[DFT-r2SCAN] hexagonal vanadium(III) nitride (P-6m2), K diffusion via vacancies, substituting for V, as a complex with a vacant V site (remark: a structure wasn't relaxed in its final electronic state): net Bader charge of the K atom in the transition state = 0.60 e, magnetic moment of K at the transition state = 0.07 μ_B, relaxation volume at the saddle point = 12.1 Å³, minimum K-N distance at the transition state = 2.20 Å, minimum K-V distance at the transition state = 2.66 Å